trigonal BaSn2Te3 in P-3m1; HSE06 hybrid DFT; theoretical band gap 1.16 eV
tetragonal Ti3Ru2Ga in P4/mmm; r2SCAN meta-GGA; density 7.788 g/cm³; mean distance to the nearest neighbour 2.655 Å; lattice constant a 3.101 Å; lattice constant c 9.211 Å; mean distance from the Ru site to its 8 nearest neighbours 2.652 Å
hexagonal Re2N in P6_3/mmc; DFT-LDA; volume 11.2 Å³ per atom
rhombohedral Na4BaAs2 in R-3m; SG4; lowest optical phonon at the zone centre (negative if imaginary) 64.42 cm⁻¹
hexagonal BaAuO2 in P6_3/mmc, strained +1.12% in shear between [0001] and [11-20]; DFT (PBEsol) (remark: without LO-TO splitting); highest zone-center phonon frequency 692 cm⁻¹
trigonal InGaTe in P3m1, +2% uniaxial deformation along [0001], cell otherwise fixed; PET-OMAD-S (machine-learned potential); energy relative to the unstrained cell 1.584 meV/atom; uniaxial stress, positive in tension 0.933 GPa
orthorhombic ordered Ba0.25Sr0.5Ca0.25S in Cmmm; r2SCAN+D4; hole mass (harmonic mean over directions) 0.572 m_e
PbSiGe4 in Cc; HSE06 hybrid DFT; formation energy 0.13 eV per atom
BaTeSeS in Pmm2; PET-OMAD-S (machine-learned potential) (remark: doubtful: the cell and its end members may not have kept one structure); energy of mixing from BaTeSe2 and BaTeS2 in the P4mm structure 10.39 meV/atom
tetragonal W4AlGe in I422; DFT (PBEsol); elastic constant C33 398.9 GPa; elastic constant C44 126.6 GPa; Poisson's ratio (Hill average) 0.319; longitudinal speed of sound in a polycrystal 5.119 km/s; transverse speed of sound in a polycrystal 2.642 km/s; elastic Debye temperature 356.6 K
LuCuO2 in P63/mmc; optB88-vdW (remark: without LO-TO splitting); highest zone-center phonon frequency 713 cm⁻¹
tetragonal BaSr2Zn in P4/mmm; DFT (PBEsol); volume 40.7 Å³ per atom
cubic AsCu3 in Pm-3m, P = 3 GPa; DFT (PBEsol); lowest optical phonon at the zone centre (negative if imaginary) 132.3 cm⁻¹
tetragonal LaNiAl3 in I4mm; PET-OMat-S (machine-learned potential); elastic constant C44 50.39 GPa; Poisson's ratio (Hill average) 0.272; longitudinal speed of sound in a polycrystal 5.419 km/s; transverse speed of sound in a polycrystal 3.031 km/s; elastic Debye temperature 374.4 K
rhombohedral NaZr2BiTe2 in R-3m, P = 1.5 GPa; HSE06 hybrid DFT (remark: without LO-TO splitting); highest zone-center phonon frequency 205 cm⁻¹
monoclinic ZrTa2NbSi2 in Cm; MACE-MPA-0 (machine-learned potential) (remark: without LO-TO splitting); highest zone-center phonon frequency 327 cm⁻¹